ωB97X-D3(BJ) predicts that the reactant complex of the gas-phase protolysis Cu(acac)2 + H2O2 → Cu(acac)(OOH) + Hacac (doublet; Hacac: acetylacetone (enol), acac: acetylacetonate) has a H-O distance (bond that the reaction forms) of 1.94 Å and a H-O Mayer bond order (bond that the reaction forms) of 0.04.
ωB97X-D3(BJ) predicts that the gas-phase reaction Hf(MeCp)2(CH3)2 + Si(OH)(NH2)3 → Hf(OSi(NH2)3)(MeCp)2(CH3) + CH4 (second reactant: a molecular model of a silanol on nitride; surface modeled: silicon nitride) has a H-O distance (reacting bond in the second reactant) of 0.96 Å and a H-O Mayer bond order (reacting bond in the second reactant) of 0.94.